DFT results

bare (-111) surface of monoclinic HfO2, N atom (in C6H18N3Zr; bonded to 2 C and Zr, and to Hf of the surface; one of 2 alike) of the adsorbed product of the step Zr(NMe2)4 → Zr(NMe2)3* + NMe2*, adsorbed at an areal density of 0.76/nm² / PBEsol ΔSCF on r2SCAN+rVV10 geometries (remark: its lab check passed, but had no case like this; the product may have lower forms) / N 1s core ionization energy (relative to the vacuum level of the surface with no adsorbate, calibrated using one experimental peak): 403.46 eV
(10-10)-oriented AlN whose outermost Al atoms each carry one NH2 and whose outermost N atoms each carry one H, surface N atom (bonded to 2 H and Al, and to Al of the adsorbate; donating 2 H bonds to N; level with the adsorbate-free surface's top heavy atom) beside the adsorbed product of the step N-AlMe2* + N2H4 → N-AlMe(NHNH2)* + CH4 (earlier: AlMe3 monomer binds at N-H and loses Me as CH4), adsorbed at an areal density of 1.08/nm² / r2SCAN ΔSCF on r2SCAN+rVV10 geometries (remark: its lab check passed, but had no case like this; the product may have lower forms) / N 1s core ionization energy (relative to the vacuum level of the surface with no adsorbate, calibrated using one experimental peak): 402.69 eV / N 1s relative binding energy (substrate line set to zero): 1.83 eV / N 1s BE shift from the substrate line (initial-state part only): 0.76 eV / final-state term of ΔE_B(N 1s) relative to the substrate peak: 1.07 eV